Calculated properties

α-cristobalite SiO2(101) with 4.9 single silanols per nm², loss peak (mostly the rock of CH3 bonded to N; the higher in wavenumber of 2 such) in the infrared difference spectrum (after less before, reacting groups only, field normal to the surface, 20 cm-1 line width) of the step O-Hf(C5H5)(NMe2)(OH)* + H2O → O-Hf(C5H5)(OH)2* + HNMe2 (earlier: HfCp(NMe2)3 binds at O-H and loses NMe2 as HNMe2, then H2O replaces the grafted group's NMe2 with OH, releasing HNMe2), 1.6 nm² cell by r2SCAN+rVV10 (remark: not checked against measurements; the product may have lower forms) → infrared intensity lost (per cell, as that of one line of the same height) 7.5 km/mol